Calculated properties

| Compound | Case | Functional | Remark | Binding energy Eb of the titanium 2p3/2 level with respect to the Fermi energy after calibration to one experimental line [eV] |
|---|---|---|---|---|
| clean C54 TiSi₂(001) surface | surface Ti atom (bonded to H and 8 Si, and to C and Ga of the adsorbate; 0.1 Å above the adsorbate-free surface's top heavy atom) beside intact adsorbed GaMe3, coverage 0.64 per nm² | RPBE ΔSCF on r2SCAN+rVV10 geometries | its lab check passed, but had no case like this; the thin slab distorts; the surface is metastable, as it has a lower form; its calibration, in a metal, may not carry over; at best metastable, as a reacted form is lower | 454.01 |
| clean (100)-oriented TiN surface | surface Ti atom (bonded to 5 N, and to N of the adsorbate; 0.1 Å below the adsorbate-free surface's top heavy atom) beside intact adsorbed SiMe3(NMe2), coverage 0.86 per nm² | r2SCAN ΔSCF on r2SCAN+rVV10 geometries | its lab check passed, but had no case like this; its calibration, in a metal, may not carry over | 454.90 |